At the PBE level, MgCu2-type ZrV2 shows a density of states within about 0.4 eV of the Fermi level of 1.733 states/eV per atom.